First-principles data

With transition-state theory on ωB97M-V//r²SCAN+rVV10, we obtain for the reaction O-H* + Ru(EtCp)2 → O-Ru(EtCp)* + EtCpH (Ru(EtCp)2 = bis(ethylcyclopentadienyl)ruthenium) at a full inhibitor layer of (dimethylamino)trimethylsilane (bound by SiMe3(NMe2) + H* → SiC3H9* + C2H7N; 0.7 per nm²) on methylated a-SiO$_2$ (SiOCH model) with 2.8 Si-CH$_3$ and 1.4 OH per nm² (A = 1.45 nm², P = 10 Pa) (remark: not checked against measurements; one patch of a glass that a learned potential made; the slab may have a lower form; with estimated vibrations) a k$_B$ T² d ln k/dT for the reaction from the adsorbed state at 250 °C of 2.70 eV, a log10(k/s⁻¹) from the adsorbed state at 250 °C of -12.8, a log10(k_−1/s⁻¹) for the reverse step at 250 °C of 7.2, an E$_a$ for desorption of the gaseous product (Arrhenius, 250 °C) of 1.16 eV, a log10 k$_{des}$ (k$_{des}$ in s⁻¹) for the gaseous product at 250 °C of 8.1 and a log10 γ (γ = reaction probability per collision) at 250 °C of -24.3.
With transition-state theory on r²SCAN+rVV10, we obtain for the reaction [C2H3O2]* + Zr(NMe2)4 → NMe2* + [C2H3O2]Zr(NMe2)3* (Zr(NMe2)4 = tetrakis(dimethylamido)zirconium) at a full inhibitor layer of acetic acid (bound by AcOH → C2H3O2* + ½ H2; 5.6 per nm²), less one molecule per cell, on clean TiN (100) facet (A = 1.78 nm², P = 10 Pa) (remark: not checked against measurements; from a constrained structure, not a true saddle; its electronic state is in doubt; the top may be a constrained point on the way into the layer; with estimated vibrations) a k$_B$ T² d ln k/dT for the reaction from the adsorbed state at 250 °C of 0.51 eV, a lg(A/s⁻¹) for the forward reaction of the adsorbed reactant, T = 250 °C of 7.4, a log10(k/s⁻¹) from the adsorbed state at 250 °C of 2.5 and a log10 of the forward rate per site in s⁻¹ at 250 °C, ignoring the reverse reaction of -1.6.
With transition-state theory on r²SCAN+rVV10, we obtain for the reaction O-H* + HfCp2Me2 → O-Hf(C5H5)2Me* + CH4 (HfCp2Me2 = bis(cyclopentadienyl)dimethylhafnium) at a full inhibitor layer of butanethiol (bound by BuSH + OH* → C4H9S* + H2O; 3.3 per nm²), less one molecule per cell, on amorphous HfO$_2$ film surface with an areal OH density of 6.7/nm² (A = 1.19 nm², P = 10 Pa) (remark: not checked against measurements; from a constrained structure, not a true saddle; one patch of a glass that a learned potential made; the top may be a constrained point on the way into the layer; with estimated vibrations) a k$_B$ T² d ln k/dT for the reaction from the adsorbed state at 250 °C of 0.41 eV, a lg(A/s⁻¹) for the forward reaction of the adsorbed reactant, T = 250 °C of 11.3, a log10(k/s⁻¹) from the adsorbed state at 250 °C of 7.4, a log10(k_−1/s⁻¹) for the reverse step at 250 °C of -11.0 and a log10 γ (γ = reaction probability per collision) at 250 °C of -3.7.
With transition-state theory on optB88-vdW//r²SCAN+rVV10, we obtain for the reaction [C6H5N]H* + Ta(NMe2)5 → [C6H5N]Ta(NMe2)4* + HNMe2 (Ta(NMe2)5 = pentakis(dimethylamido)tantalum) at a full inhibitor layer of aniline (bound by aniline → C6H6N* + ½ H2; 2.0 per nm²) on bare W(110) (1.48 nm² cell, gas at 10 Pa) (remark: not checked against measurements; an unconfirmed saddle; with estimated vibrations) a k$_B$ T² d ln k/dT for the reaction from the adsorbed state at 250 °C of 0.66 eV, a log10(k/s⁻¹) from the adsorbed state at 250 °C of 3.2, a log10(k_−1/s⁻¹) for the reverse step at 250 °C of 9.4 and a log10 γ (γ = reaction probability per collision) at 250 °C of -5.3.
Calculations on the reaction [C4H12NSi]* + Ru(tmm)(CO)3 → [C4H12NSi]Ru(tmm)(CO)2* + CO (Ru(tmm)(CO)3 = tricarbonyl(trimethylenemethane)ruthenium) at a full inhibitor layer of bis(dimethylamino)dimethylsilane (bound by SiMe2(NMe2)2 + H* → SiC4H12N* + C2H7N; 2.0 per nm²) on β-Si$_3$N$_4$(0001) with mixed OH/NH termination (6.0 and 6.0 groups per nm², respectively) (A = 1.50 nm², P = 10 Pa) with transition-state theory on r²SCAN+rVV10 (remark: not checked against measurements; an unconfirmed saddle; the slab has a lower form; with estimated vibrations) yield a k$_B$ T² d ln k/dT for the reaction from the adsorbed state at 250 °C of 1.84 eV, a lg(A/s⁻¹) for the forward reaction of the adsorbed reactant, T = 250 °C of 12.9, a log10(k/s⁻¹) from the adsorbed state at 250 °C of -4.8, a log10(k_−1/s⁻¹) for the reverse step at 250 °C of 5.8 and a log10 γ (γ = reaction probability per collision) at 250 °C of -19.9.
With transition-state theory on optB88-vdW//r²SCAN+rVV10, we obtain for the reaction Ru(EtCp)2 → C14H17Ru* + H* (by C-H scission; Ru(EtCp)2 = bis(ethylcyclopentadienyl)ruthenium) at a full inhibitor layer of 1,2,4-triazole (bound by triazole → C2H3N3*; 3.8 per nm²), less one molecule per cell, on bare Ru(0001) (1.57 nm² cell, gas at 10 Pa) (remark: not checked against measurements; with estimated vibrations) a k$_B$ T² d ln k/dT for the reaction from the adsorbed state at 250 °C of 0.53 eV, a log10(k/s⁻¹) from the adsorbed state at 250 °C of 7.7, a log10(k_−1/s⁻¹) for the reverse step at 250 °C of 6.8 and a log10 γ (γ = reaction probability per collision) at 250 °C of -0.3.